DFT (r2SCAN) predicts that BaAu8As in Immm has a K_0 of 87 GPa.
r2SCAN+U predicts that MnFeO3(OH) in P21 has a calculated density of 4.80 g/cm3.
B3LYP predicts that NbCuF6 in R-3 has a net magnetic moment μ of 0.00 μB per atom.
hybrid DFT (HSE06) gives LuLiO2 in Pbca a formation energy per atom of -3.00 eV per atom.